First-principles data

GGA-PBEsol run on orthorhombic RaSi [Cmcm, #63] finished: electrical resistivity at 300 K = 48.7 micro-ohm cm
r²SCAN run on tetragonal HfH [P42/mmc, #131] finished: electrical resistivity at 300 K = 22.1 micro-ohm cm